Calculated properties

[HISS] LaGa6Al [P4/mmm], neutral Al vacancy, 32-atom cell: N(E) within ~0.4 eV of EF = 0.288 states/eV per atom
[r2SCAN+rVV10] LaCu2Sb2S2O4 [Fmmm], substitutional manganese impurity at the copper site, 1/6 substitution: unit-cell edge length a = 5.420 Å, b-axis lattice constant = 5.422 Å, c lattice constant = 23.78 Å, ⟨d⟩ from the doped site to its 4 NNs = 2.339 Å, ΔV_atom/V_atom = 0.810 %
[evGW@r2SCAN] HgZn7Se8 [Pm]: computed widest DOS gap near the Fermi level EF = 1.887 eV, computed highest occupied to lowest unoccupied eigenvalue gap = 1.887 eV
[PBEsol] DyAgSb2 [P4/nmm]: spin polarization around the Fermi energy = -83.64 %, largest on-site spin moment = 4.689 μB